Computed values

Calculations on one Ni atom on a free-standing octahedral (1T) TiS2 monolayer missing one S atom from its upper face (at the first-order saddle point of the penetration path) with r²SCAN+rVV10 yield a z (mid-plane of the sheet = 0) of -0.08 Å, a q_Bader(Ni) of 0.22 e, a Hirshfeld magnetic moment of Ni of 0.01 Bohr magnetons, a total magnetization of 2 Bohr magnetons, a minimum Ni–S separation of 2.14 Å and a minimum Ni–Ti separation of 2.45 Å.
Calculations on one Cu atom on substrate-free monolayer 1H-WSe2 with a W-centred vacancy including three of its first-shell Se atoms (cut from the top face) (at the first-order saddle point of the penetration path) with r²SCAN+rVV10 yield a z (mid-plane of the sheet = 0) of -0.16 Å, a q_Bader(Cu) of 0.26 e, a Hirshfeld magnetic moment of Cu of 0.04 Bohr magnetons, a total magnetization of 1 Bohr magnetons, a minimum Cu–Se separation of 2.30 Å and a minimum Cu–W separation of 2.73 Å.
With r²SCAN+rVV10, we obtain for one Ru atom on substrate-free monolayer 1H-WSe2 with a W-centred vacancy including three of its first-shell Se atoms (cut from the top face) (at the first-order saddle point of the penetration path) a z (mid-plane of the sheet = 0) of -0.13 Å, a q_Bader(Ru) of 0.05 e, a Hirshfeld magnetic moment of Ru of 0.70 Bohr magnetons, a total magnetization of 0 Bohr magnetons, a minimum Ru–Se separation of 2.32 Å and a minimum Ru–W separation of 2.58 Å.
Calculations on one K atom on a substrate-free 1H-NbS2 single layer with an isolated S vacancy in the upper atomic plane of S (as-landed position, atom supplied from below) with rev-vdW-DF2 (remark: the same calculation in r2SCAN+rVV10 missed its lab check) yield a z (mid-plane of the sheet = 0) of -3.77 Å.
With r²SCAN+rVV10, we obtain for one scandium atom on an unsupported hexagonal BN monolayer with a 21.8° tilt boundary of five- and seven-membered rings, with B-B bonds (as-landed position, atom supplied from below) (remark: this method missed its lab check) a z (mid-plane of the sheet = 0) of -1.71 Å.
Calculations on one Pd atom on free-standing monolayer 1H-MoS2 with a vacancy of one Mo and three of its S neighbours (cut from the upper face) (where it lands from below) with r²SCAN+rVV10 (remark: this method missed its lab check) yield a z (mid-plane of the sheet = 0) of -1.44 Å.
With r²SCAN+rVV10, we obtain for one Ir atom on a substrate-free 1H-WS2 single layer with an isolated S vacancy in the upper atomic plane of S (as-landed position, atom supplied from below) (remark: this method missed its lab check) a z (mid-plane of the sheet = 0) of -2.65 Å.
With r²SCAN+rVV10, we obtain for one Mo atom on free-standing monolayer 1H-MoS2 with one S vacancy in the upper face (where it lands from above) (remark: this method missed its lab check) a z (mid-plane of the sheet = 0) of 1.95 Å.
With r²SCAN+rVV10, we obtain for one Na atom on a free-standing octahedral (1T) ZrS2 monolayer missing one S atom from its upper face (where the adatom comes to rest after approaching the upper face) (remark: this method missed its lab check) a z (mid-plane of the sheet = 0) of 3.03 Å.
Calculations on one Cr atom on a substrate-free 1H-MoS2 single layer with an isolated S vacancy in the upper atomic plane of S (where the adatom comes to rest after approaching the upper face) with r²SCAN+rVV10 (remark: this method missed its lab check) yield a z (mid-plane of the sheet = 0) of 2.08 Å.
With r²SCAN+rVV10, we obtain for one Cu atom on a free-standing octahedral (1T) PtSe2 monolayer missing one Se atom from its upper face (at the first-order saddle point of the penetration path) (remark: the highest hop lies on one face, not in the crossing) a z (mid-plane of the sheet = 0) of -2.62 Å, a q_Bader(Cu) of 0.39 e, a minimum Cu–Se separation of 2.29 Å, a minimum Cu–Pt separation of 2.71 Å and a sheet deformation energy of 0.13 eV.
Calculations on one Mn atom on a substrate-free 1H-WS2 single layer with an isolated S vacancy in the upper atomic plane of S (as-landed position, atom supplied from below) with r²SCAN+rVV10 (remark: this method missed its lab check) yield a z (mid-plane of the sheet = 0) of -3.34 Å.